First-principles data

compound  symmetry  system  functional  remark  magnetic moment [μB per atom]
rhombohedral chromium trichloride  -  free-standing 2D crystal, 2 layers thick  HSE  -  0.75
Sc4Ti2Zn7  R3m  -  HSE  -  0.39
MgAgAs-type ErAuSn  -  -  v2-sregTM  -  0.95
Cr4SnS8  F-43m  (001) surface, 10.0 Å film  r²SCAN  -  0.92
Mn4AlSnC2  P-6m2  (11-20) surface, 4.4 Å film  GGA-PBEsol  not the ground state  1.04
NbIr  -  film, in (101) orientation,, around 9 angstroms thick, outermost niobium swapped out for vanadium  HSE  -  0.46
KFeAgF6 (100) surface  C2  5.9 Å thick  HSE  -  0.44
iridium tetrafluoride  Fdd2  -  HSE  -  0.20